Simulation summary

* (11-20)-oriented GaAl2B2As5 surface (space group R3m, rhombohedral), 5.6 Å thick film: rMS-RPBEl electron work function 5.01 eV
* Rh-Pt compound RhPt (space group I41/amd, tetragonal), (110) surface, 8.2 Å thick film: HSE06 density of states within about 0.2 eV of the Fermi energy 1.058 states/eV per atom